DFT results

r2SCAN predicts that KPdF3 (No. 62) has a net magnetization of 0.00 Bohr magnetons per atom. r2SCAN gives K2Sr(O2)2 (No. 194) a net magnetization of 0.00 Bohr magnetons per atom. PBE gives KNiCrF6 (No. 216) a net magnetization of 0.56 Bohr magnetons per atom. r2SCAN predicts that CaSm3N (No. 221) (remark: 4f moments left out) has a net magnetization of 0.25 Bohr magnetons per atom. r2SCAN predicts that Pb2As2O7 (C2) has a net magnetization of 0.00 Bohr magnetons per atom. r2SCAN predicts that SrGaSiH (P-3m1) has a net magnetization of 0.00 Bohr magnetons per atom. LDA gives Cu2MgO4 (P-1) a net magnetization of 0.00 Bohr magnetons per atom. PBE predicts that GdPd2Hg (No. 225) has a net magnetization of 0.00 Bohr magnetons per atom. r²SCAN+rVV10 predicts that MgSnO2(OH)2 (No. 14) has a net magnetization of 0.00 Bohr magnetons per atom. r2SCAN predicts that ScMn6Zn2Ge4 (No. 191) has a net magnetization of 0.00 Bohr magnetons per atom. PBE gives Sm2Zn7 (Cmcm) (remark: 4f moments left out) a net magnetization of 0.00 Bohr magnetons per atom. r2SCAN predicts that Ca5N6 (C2/m) has a net magnetization of 0.00 Bohr magnetons per atom. r²SCAN+rVV10 predicts that CdSeO3 (No. 62) has a net magnetization of 0.00 Bohr magnetons per atom. r2SCAN predicts that ScCrO2(OH)2 (Fdd2) has a net magnetization of 0.00 Bohr magnetons per atom. PBE predicts that CrReMn2H2 (No. 12) has a net magnetization of 0.00 Bohr magnetons per atom. r2SCAN predicts that Fe3Ir3Ga2 (No. 123) has a net magnetization of 1.20 Bohr magnetons per atom. HSEsol gives YScCl3 (No. 12) a net magnetization of 0.00 Bohr magnetons per atom. r2SCAN gives Mn6Fe3Sb8 (No. 5) a net magnetization of 1.73 Bohr magnetons per atom. r2SCAN gives RbTlAlF5 (P-6m2) a net magnetization of 0.00 Bohr magnetons per atom. r²SCAN+rVV10 predicts that MnClF2 (No. 123) has a net magnetization of 1.00 Bohr magnetons per atom. r2SCAN predicts that GdCu3S3 (No. 148) has a net magnetization of 0.00 Bohr magnetons per atom. PBE gives Cs2LiAl3F12 (No. 166) a net magnetization of 0.00 Bohr magnetons per atom. r2SCAN gives CaBeH4 (No. 141) a net magnetization of 0.00 Bohr magnetons per atom. r2SCAN predicts that Lu2Ni2Sn (No. 65) has a net magnetization of 0.00 Bohr magnetons per atom. r²SCAN+U gives LiV2F6 (No. 146) a net magnetization of 0.56 Bohr magnetons per atom. r2SCAN gives GdPd4Ag (No. 216) a net magnetization of 1.20 Bohr magnetons per atom. r²SCAN+rVV10 predicts that Ba2SrTe4 (No. 12) has a net magnetization of 0.00 Bohr magnetons per atom. HSEsol predicts that CsAcSiS4 (No. 19) has a net magnetization of 0.00 Bohr magnetons per atom. PBE gives YbPt3 (Pm-3m) a net magnetization of 0.17 Bohr magnetons per atom. PBE predicts that K2Mn2FeS4 (No. 68) has a net magnetization of 0.00 Bohr magnetons per atom. r2SCAN gives Ba2Mn2P2O (No. 166) a net magnetization of 0.00 Bohr magnetons per atom. r²SCAN+U predicts that CoAlCl5 (C2/c) has a net magnetization of 0.00 Bohr magnetons per atom.